Q: What does MACE-MPA-0 (machine-learned potential) give for PtNi3Si4 (P21) (+4.5% uniaxial strain along [001], other dimensions held)?
A: The strain energy is 13.67 meV atom⁻¹ and the uniaxial stress (tension positive) is 7.138 GPa.

Q: What does DFT-PBEsol give for GeSi₅ (Pmma, No. 51) (-2.4% uniaxial strain along [010], other dimensions held)?
A: The strain energy is 6.856 meV atom⁻¹ and the uniaxial stress (tension positive) is -4.505 GPa.

Task: estimate the DFT-PBE result for In₃GaTe₂Se₂ (F222, No. 22) (+0.75% biaxial strain in the (010) plane).
Answer: strain energy 0.473 meV atom⁻¹ and mean in-plane normal stress in the tension-positive convention 0.358 GPa

Q: What does CHGNet 0.3.0 (machine-learned potential) give for Ca₂PI (R3̄m, No. 166) (+2.4% uniaxial strain along [11-20], other dimensions held)?
A: The strain energy is 2.583 meV atom⁻¹ and the uniaxial stress (tension positive) is 1.147 GPa.

Q: What does DFT-PBEsol give for InS (I4/mcm) (+2.25% uniaxial strain along [110])?
A: The strain energy is 1.185 meV atom⁻¹ and the uniaxial stress (tension positive) is 0.723 GPa.

Q: What does PBE+D3 give for InGaN₂ (P3m1, No. 156) (+2.4% uniaxial strain along [0001])?
A: The strain energy is 5.817 meV atom⁻¹ and the uniaxial stress (tension positive) is 5.640 GPa.

Q: What does PET-MAD-S 1.6 (machine-learned potential) give for ZrGeO₄ (zirconium orthogermanate) (R3̄m, No. 166) (+3.6% shear strain between [1-100] and [0001])?
A: The strain energy is 1.167 meV atom⁻¹ and the σ_shear is 0.538 GPa.

Task: estimate the DFT-PBEsol result for HfSiSe (hafnium silicon selenide) (P4/nmm, No. 129) (-1% biaxial strain in the (001) plane) (remark: doubtful).
Answer: strain energy 2.514 meV atom⁻¹

Q: What does PBE+D4 give for a freestanding sheet of CaZnCl₄ (+1.5% biaxial strain in its plane)?
A: The strain energy is 2.294 meV atom⁻¹ and the average in-plane stress (tensile positive) is 0.591 N/m.

Task: estimate the DFT-PBE result for w-BN (P63mc) (+2.4% biaxial strain in the (0001) plane, other dimensions held).
Answer: strain energy 20.06 meV atom⁻¹ and mean in-plane normal stress in the tension-positive convention 22.63 GPa

Task: estimate the Tersoff (force field) result for SiGe (Cm) (+3% uniaxial strain along [100]).
Answer: strain energy 8.295 meV atom⁻¹ and uniaxial stress (tension positive) 4.188 GPa

Task: estimate the PBE+D4 result for Cs2Rb2Cl3Br (P4mm) (+1.6% biaxial strain in the (100) plane).
Answer: strain energy 1.643 meV atom⁻¹ and mean in-plane normal stress in the tension-positive convention 0.443 GPa

Q: What does PBE+D3(BJ) give for NbMo₃S₈ (Imm2, No. 44) (-2.4% uniaxial strain along [100], other dimensions held)?
A: The strain energy is 7.761 meV atom⁻¹ and the uniaxial stress (tension positive) is -5.742 GPa.

Task: estimate the EAM (force field) result for PtAgCu₄ (Pm, No. 6) (-0.5% biaxial strain in the (001) plane).
Answer: strain energy 0.423 meV atom⁻¹ and mean in-plane normal stress in the tension-positive convention -1.037 GPa

Task: estimate the MEAM (force field) result for CoAl (cobalt monoaluminide) (R3̄m, No. 166) (-1% biaxial strain in the (0001) plane).
Answer: strain energy 1.111 meV atom⁻¹ and mean in-plane normal stress in the tension-positive convention -1.309 GPa

Task: estimate the SevenNet-0 (machine-learned potential) result for Ga (elemental gallium) (Cmce, No. 64) (-3.6% biaxial strain in the (001) plane) (remark: doubtful: it relaxed to a cell whose proportions differ from the given one's by over 8%).
Answer: strain energy 6.433 meV atom⁻¹ and mean in-plane normal stress in the tension-positive convention -1.482 GPa

Q: What does DFT (r2SCAN) give for Sn₂Si₃Ge₅ (Imm2, No. 44) (+1.5% uniaxial strain along [010])?
A: The strain energy is 2.034 meV atom⁻¹ and the uniaxial stress (tension positive) is 1.884 GPa.

Task: estimate the PET-OMAD-S (machine-learned potential) result for Na₂BaMgPNO₈ (P3, No. 143) (+1.2% uniaxial strain along [11-20]).
Answer: strain energy 0.583 meV atom⁻¹ and uniaxial stress (tension positive) 1.367 GPa

Task: estimate the DFT-PBEsol result for La2YLuO6 (P3m1) (-2% biaxial strain in the (0001) plane).
Answer: strain energy 9.254 meV atom⁻¹ and mean in-plane normal stress in the tension-positive convention -5.198 GPa

Task: estimate the CHGNet 0.3.0 (machine-learned potential) result for MoWO₆ (P4mm, No. 99) (+1.2% biaxial strain in the (110) plane) (remark: doubtful: the cells may differ in a second way, such as a distortion that only some of them made, so their differences needn't come from the stated change).
Answer: strain energy 4.213 meV atom⁻¹

Q: What does DFT-PBE give for BaPI (Cc, No. 9) (+2.4% biaxial strain in the (010) plane)?
A: The strain energy is 5.384 meV atom⁻¹ and the mean in-plane normal stress in the tension-positive convention is 0.964 GPa.

Task: estimate the PET-MAD-S 1.6 (machine-learned potential) result for Te₂V₂O₉ (Fdd2, No. 43) (+1% biaxial strain in the (001) plane).
Answer: strain energy 0.664 meV atom⁻¹ and mean in-plane normal stress in the tension-positive convention 0.769 GPa

Task: estimate the EAM (force field) result for Zr₂Al (I4/mcm, No. 140) (+0.8% biaxial strain in the (001) plane).
Answer: strain energy 0.749 meV atom⁻¹ and mean in-plane normal stress in the tension-positive convention 0.699 GPa

Task: estimate the EAM (force field) result for γ-TiCu (P4/nmm) (+1.6% uniaxial strain along [100]).
Answer: strain energy 0.150 meV atom⁻¹ and uniaxial stress (tension positive) 0.236 GPa

Task: estimate the PET-OMAD-S (machine-learned potential) result for AlGa₃O₆ (R3, No. 146) (+1.6% biaxial strain in the (10-10) plane, other dimensions held).
Answer: strain energy 7.214 meV atom⁻¹ and mean in-plane normal stress in the tension-positive convention 7.368 GPa

Task: estimate the DFT (LDA) result for a freestanding sheet of MnFeBr₄ (+4% uniaxial strain in its plane, at right angles to a shortest lattice vector, other dimensions held) (remark: doubtful: it includes the strain energy of another functional's geometry).
Answer: strain energy 15.79 meV atom⁻¹

Q: What does DFT (r2SCAN) give for HfZr₄O₁₀ (I4/m, No. 87) (+1.5% biaxial strain in the (100) plane, other dimensions held)?
A: The strain energy is 9.600 meV atom⁻¹ and the mean in-plane normal stress in the tension-positive convention is 9.055 GPa.

Task: estimate the DFT-PBEsol result for CdZnSn₄O₁₀ (Amm2, No. 38) (+2% biaxial strain in the (010) plane, other dimensions held).
Answer: strain energy 10.21 meV atom⁻¹ and mean in-plane normal stress in the tension-positive convention 6.287 GPa

Task: estimate the PET-OMAD-S (machine-learned potential) result for Mg₂ZrTiS₆ (R3, No. 146) (-1% uniaxial strain along [11-20]).
Answer: strain energy 0.500 meV atom⁻¹ and uniaxial stress (tension positive) -0.821 GPa

Q: What does DFT-PBEsol give for Rh5B4 (P63/mmc) (-1.5% uniaxial strain along [11-20])?
A: The strain energy is 1.485 meV atom⁻¹ and the uniaxial stress (tension positive) is -2.873 GPa.

Task: estimate the PET-MAD-S 1.6 (machine-learned potential) result for K₂HF (P4/mmm, No. 123) (+3% biaxial strain in the (110) plane, other dimensions held).
Answer: strain energy 6.535 meV atom⁻¹ and mean in-plane normal stress in the tension-positive convention 1.581 GPa

Q: What does SevenNet-l3i5 (machine-learned potential) give for In₂GaAlO₆ (R3, No. 146) (+1.5% biaxial strain in the (11-20) plane)?
A: The strain energy is 4.085 meV atom⁻¹ and the mean in-plane normal stress in the tension-positive convention is 3.848 GPa.